## monoclinic BiBa2SbO2Te3 in Cm
LDA results
remark: doubtful: it includes the strain energy of another functional's geometry
formation energy: -1.50 eV/atom

## orthorhombic Ca2SnSb2 (calcium tin antimonide) in Immm
PBEsol results
formation energy: -0.73 eV/atom

## rhombohedral CaCd2ZnTe4 (calcium cadmium zinc telluride) in R3m
PET-OMat-S+D3(BJ) (machine-learned potential) results
formation energy: -0.57 eV/atom

## cubic ZrV3C4 (zirconium vanadium carbide) in Pm-3m
PET-OMAD-S (machine-learned potential) results
formation energy: -0.48 eV/atom

## tetragonal Ba-Cu-Zn-Ga compound BaCuZnGa2 in I-4m2
rMS-RPBEl results
formation energy: -0.28 eV/atom

## hexagonal Hf-Pd-Ga compound HfPdGa in P-6m2
HSE06 results
formation energy: -0.77 eV/atom

## rhombohedral perovskite CuLaO3
r2SCAN results
formation energy: -2.25 eV/atom

## rhombohedral TaAg3SSe3 in R3m
LDA results
remark: doubtful: it includes the strain energy of another functional's geometry
formation energy: -0.36 eV/atom

## tetragonal Zr-Ag compound ZrAg2 in I4/mmm
MS2 results
remark: doubtful: it includes the strain energy of another functional's geometry
formation energy: -0.11 eV/atom

## cubic Hf-Nb-Zn compound HfNbZn2 in Fm-3m
rSCAN results
formation energy: -0.06 eV/atom

## orthorhombic Nb-Au compound NbAu in Pmma
SevenNet-0 (machine-learned potential) results
formation energy: -0.11 eV/atom

## monoclinic AlSb3S2Se4 in Cm
HSE06 results
formation energy: -0.37 eV/atom

## tetragonal Ta4AlGe (tantalum aluminum germanide) in I422
RPA@r²SCAN results
formation energy: -0.30 eV/atom

## triclinic H2InCl5 in P1
r²SCAN+D3(BJ)-ATM results
formation energy: -0.94 eV/atom

## La5Si in Cmmm
PBEsol results
formation energy: -0.18 eV/atom

## tetragonal InGa2AlAs4 (indium gallium aluminum arsenide) in I-4
PET-OMat-S (machine-learned potential) results
formation energy: -0.33 eV/atom

## monoclinic Mg3PBr3 in Pm
r2SCAN results
formation energy: -1.37 eV/atom

## tetragonal Hf-Cu-Ga compound HfCuGa5 in P4/mmm
r2SCAN results
formation energy: -0.20 eV/atom

## rhombohedral Ga3ScO6 (gallium scandium oxide) in R-3
LDA results
remark: doubtful: it includes the strain energy of another functional's geometry
formation energy: -2.45 eV/atom

## tetragonal Mg-Zr-Rh compound Mg3ZrRh4 in P4/mmm
LDA results
formation energy: -0.66 eV/atom

## orthorhombic PbSnSeTe in Pmc2_1
TM results
remark: doubtful: it includes the strain energy of another functional's geometry
formation energy: -0.40 eV/atom

## cubic IrRhZnSi (iridium rhodium zinc silicide) in F-43m
r²SCAN+rVV10+SOC results
formation energy: -0.56 eV/atom

## tetragonal Co-Rh-Al compound CoRh4Al5 in P4/m
LDA results
remark: doubtful: it includes the strain energy of another functional's geometry
formation energy: -0.99 eV/atom

## triclinic AuN2Te in P-1
r²SCAN+D3(BJ) results
formation energy: 0.00 eV/atom

## tetragonal LiCuGa2S4 (lithium copper gallium sulfide) in I-4
PBEsol results
formation energy: -0.83 eV/atom

## rhombohedral CaSn2N2 (calcium tin nitride) in R-3m
rev-vdW-DF2 results
formation energy: -0.47 eV/atom

## tetragonal Co-Cu-Al compound CoCuAl2 in P4/mmm
r2SCAN results
formation energy: -0.36 eV/atom

## monoclinic Hf-Sc-Cu-Al compound HfSc2Cu3Al6 in C2/m
optPBE-vdW results
formation energy: -0.38 eV/atom

## VTiGe in P-62m
PBEsol results
formation energy: -0.40 eV/atom

## IrCu2 in Immm
PBEsol results
formation energy: 0.18 eV/atom

## monoclinic Mo2W2Te5Se3 in Pm
HSE06 results
remark: doubtful: it includes the strain energy of another functional's geometry
formation energy: -0.34 eV/atom

## cubic TiNi2Si (titanium nickel silicide) in Fm-3m
r²SCAN+rVV10 results
formation energy: -0.65 eV/atom